First-principles data

r2SCAN predicts that rhombohedral Pb4MgS2Se3 [#160] has a mean electron mass of 0.69 electron masses.

PET-OMat-S (machine-learned potential) gives NdNi4Cu [Cmmm] (-1.5% biaxial strain in the (001) plane) an energy relative to the unstrained cell of 4.894 meV/atom and a mean in-plane stress, positive in tension of -3.796 GPa.

HSE06 predicts that tetragonal Ga2ZnIr2Co2Fe [#115] (remark: doubtful: it includes the strain energy of another functional's geometry) has an energy relative to the P4mm order of -36.55 meV/atom.

PET-OMAD-S (machine-learned potential) gives Sc4ZrN5 [I4/m] a shear modulus (Hill average) of 170.4 GPa, a Young's modulus (Hill average) of 398.8 GPa, an elastic constant C11 of 432.8 GPa, an elastic constant C12 of 87.07 GPa, an elastic constant C13 of 83.00 GPa and an elastic constant C33 of 443.4 GPa.

RPA@PBEsol gives cubic IrCo2Nb [#225] (remark: doubtful: it includes the strain energy of another functional's geometry) an energy of formation of -0.03 eV per atom.

HSE06 gives Rb2MnFeC6N6 [Fm-3m] (on the lattice of Cs2MnFeC6N6) (remark: doubtful: a control may not isolate what it is meant to, or may not be quite as described) a net moment of 0.06 μB per atom.

SG4 predicts that orthorhombic AlGaCu2Se4 [#39] (+3.6% biaxial strain in the (001) plane, other dimensions held) has an energy relative to the unstrained cell of 23.46 meV/atom and a mean in-plane stress, positive in tension of 4.572 GPa.

HSE12 predicts that K2HgSiTe4 [P42/mcm] (P-42m order with 0% unlike pairs) (remark: doubtful: it includes the strain energy of another functional's geometry) has an energy relative to the I-42m order of 94.82 meV/atom.

PBEsol predicts that Ba2SrMnO6 [Fm-3m] has an energy of formation of -2.29 eV per atom.

r2SCAN gives ScSH [P-6m2] an energy of formation of -1.57 eV per atom.

LDA predicts that GdCo2Ge2 [I4/mmm] has a density of states within about 0.4 eV of the Fermi level of 0.798 states/eV per atom and a largest spin moment on one atom of 6.918 μB.

r2SCAN+D4 predicts that trigonal Al3Ga3P4N2 [#156] (-3.6% biaxial strain in the (11-20) plane) has a volume of 16.0 Å³ per atom.

r2SCAN gives Ti4Ru5Al [P4/mmm] a density of states within about 0.2 eV of the Fermi level of 0.227 states/eV per atom.

r2SCAN+D3(BJ) predicts that triclinic C20H10N4O2 [#2] (at 4 GPa) has a mean electron mass of 1.28 electron masses.

r2SCAN-L gives orthorhombic PtCuO3 [#65] a density of states within about 0.2 eV of the Fermi level of 0.524 states/eV per atom.

EAM (force field) gives Ag3Cu3Al [R3m] an elastic constant C44 of 31.41 GPa, a Poisson's ratio (Hill average) of 0.361, a longitudinal speed of sound in a polycrystal of 4.335 km/s, a transverse speed of sound in a polycrystal of 2.020 km/s and an elastic Debye temperature of 273.9 K.

PBEsol+DMFT predicts that trigonal Ni3Fe2Ge [#164] (at 4.5 GPa) has a largest lasting moment of a d shell in the paramagnet of 2.317 μB and a largest instantaneous moment of a d shell of 2.615 μB.

vdW-DF2 predicts that orthorhombic SeO2Cl2 [#43] has a volume of 23.4 Å³ per atom.

r2SCAN predicts that rhombohedral Mo2Ta2WC5 [#160] has a density of 12.37 g/cm³, a mean distance to the nearest neighbour of 2.189 Å, a lattice constant a of 3.116 Å, a lattice constant c of 38.22 Å and a mean distance from the Ta site to its 6 nearest neighbours of 2.219 Å.

LDA gives hexagonal Zr3S [#182] a bulk modulus of 126 GPa.

HSE06 predicts that rhombohedral W3Ta5 [#155] (+2% uniaxial strain along [0001]) has a density of states within about 0.2 eV of the Fermi level of 0.695 states/eV per atom.

r2SCAN+D3(BJ) predicts that monoclinic C10H6O6 [#15] (at 4.5 GPa) has a longest distance from O to its first shell of neighbours of 1.365 Å and a change in volume of -15.63 %.

vdW-DF-cx gives ilmenite-type LiNbO3 [R-3] a hole mass (harmonic mean over directions) of 1.769 m_e.

PBEsol predicts that dolomite (MgCaC2O6) has a static permittivity of 7.9. In experiments on it, the static permittivity is 7.7 (dolomite, mineral, radio to microwave frequency).